Simulation summary

Crystal  Space group  Theory  Calculated excess of the least direct gap over the band gap in TASK [eV]
CaLuAlO4  Aem2, No. 39  TASK  0.00